* pyrochlore Nd2Zr2O7: an optimally tuned hybrid (PBE-based) (remark: 4f levels left out) calculated excess of the least direct gap over the band gap, by the optimally tuned hybrid 0.04 eV, tuned share of exact exchange at short range 25.5 %, spread of the Wannier function that it's tuned on 1.28 Å²
* Al1 Ba1 Nd1 O4 (No. 107): an optimally tuned hybrid (PBE-based) (remark: 4f levels left out) calculated excess of the least direct gap over the band gap, by the optimally tuned hybrid 0.15 eV, tuned share of exact exchange at short range 24.6 %, spread of the Wannier function that it's tuned on 1.75 Å²
* Ag1 C1 N1 (No. 160): an optimally tuned hybrid (PBE-based, with a spin-orbit correction) calculated excess of the least direct gap over the band gap, by the optimally tuned hybrid 0.51 eV
* rock-salt SrO (No. 225): an optimally tuned hybrid (PBE-based, with a spin-orbit correction) calculated excess of the least direct gap over the band gap, by the optimally tuned hybrid 0.08 eV
* GaAl2N3 (Cm): an optimally tuned hybrid (PBE-based, with a spin-orbit correction) calculated excess of the least direct gap over the band gap, by the optimally tuned hybrid 0.00 eV
* As3 Cd2 Ge2 P1 (No. 5): an optimally tuned hybrid (PBE-based, with a spin-orbit correction) calculated excess of the least direct gap over the band gap, by the optimally tuned hybrid 0.00 eV
* two-layer pseudowollastonite (CaSiO3) (C2/c): an optimally tuned hybrid (PBE-based) calculated excess of the least direct gap over the band gap, by the optimally tuned hybrid 0.04 eV, tuned share of exact exchange at short range 36.1 %, spread of the Wannier function that it's tuned on 1.14 Å²
* Nd1 S3 Tb1 (No. 62): an optimally tuned hybrid (PBE-based) (remark: 4f levels left out) calculated excess of the least direct gap over the band gap, by the optimally tuned hybrid 0.00 eV, tuned share of exact exchange at short range 30.4 %, spread of the Wannier function that it's tuned on 2.48 Å²